We ran HISS+SOC on In2ZnLaMg [I-4m2] and found that its calculated energy band gap is 0.0 eV.
When Al2Ga2TiO8 [C2/m] is calculated with DFT-r2SCAN, the maximum zone-centre vibrational frequency of the computational cell is 872.5 cm-1 and the alloy formation enthalpy from the C2/m parent compounds Ga4TiO8 and Al4TiO8 is 6.706 meV atom⁻¹.
When GaAl3S6 [P1] is calculated with DFT-r2SCAN, the average distance d_avg from Al to the 4 nearest atoms is 2.268 angstrom.
We ran DFT (LDA) on zinc-blende InN (-1.2% biaxial strain parallel to (001)) and found that its energy difference ΔE with respect to the unstrained lattice is 2.019 meV atom⁻¹ and its avg. in-plane stress (+ = tension) is -1.747 GPa.
We ran r2SCAN-L on AgRhMo [Imm2] and found that its average volume per atom is 15 Å3/atom.
We ran vdW-DF-cx on TaLaO4 [I41/a] (+3.6% biaxial strain in (001), no Poisson relaxation) and found that its calculated direct band gap is 4.545 eV.
When SrHg2Sn2 [I4/mmm] is calculated with rev-vdW-DF2, the density of states within about 0.2 eV of the Fermi energy is 0.322 states/eV per atom.
When Pb3BaS4 [Cmmm] is calculated with DFT-PBEsol (remark: doubtful), the hole effective mass (harmonic mean over directions) is 0.143 m_0.
When CuMg2 [P63/mmc] (with the lattice vectors of Mg2Pd) is calculated with DFT (LDA), the density of states within about 0.2 eV of the Fermi energy is 0.307 states/eV per atom.
We ran DFT-HSE06 on In4Ag [C2/m] and found that its calculated energy band gap is 0.0 eV.
We ran DFT-HSE06 on NiCoFe4B4 [C2/m] and found that its density of states within about 0.4 eV of the Fermi energy is 0.255 states/eV per atom, its spin polarization around the Fermi energy is -39.32 % and its largest local spin magnetic moment μ_spin is 3.006 μB.
When HgLaMg2P3 [P63/mmc] is calculated with PET-MAD-S 1.6 (machine-learned potential), the formation energy is -0.9 eV per atom.
We ran DFT-PBEsol on Pt3Cr2 [I4/mmm] and found that its bulk modulus is 281 GPa.
When ZrHfO4 [Pmn21] (ε_[100] = -1.5%, uniaxial) is calculated with DFT-r2SCAN, the wavenumber of the lowest-lying optical phonon at the Brillouin zone centre (negative if imaginary) is 93.79 cm-1, the average ε∞ is 5.550 and the isotropically averaged refractive index n(λ → ∞) is 2.356.
When La2Lu2PSbBi2 [P2/m] is calculated with DFT-PBEsol, the density of states within about 0.4 eV of the Fermi energy is 0.236 states/eV per atom, the Hill-averaged shear modulus GH is 34.78 GPa, the polycrystalline Young's modulus (Hill) is 88.10 GPa, the maximum zone-centre vibrational frequency of the computational cell is 235.7 cm-1, the Poisson's ratio (Voigt–Reuss–Hill average) is 0.267 and the longitudinal acoustic velocity (polycrystalline average) is 3.594 km/s.
We ran PET-MAD-S 1.6 (machine-learned potential) on BiNaSSe [R3m] and found that its Hill-averaged shear modulus GH is 24.46 GPa, its polycrystalline Young's modulus (Hill) is 60.72 GPa, its C11 is 79.81 GPa, its C12 is 23.86 GPa, its C13 is 23.26 GPa and its C33 is 56.59 GPa.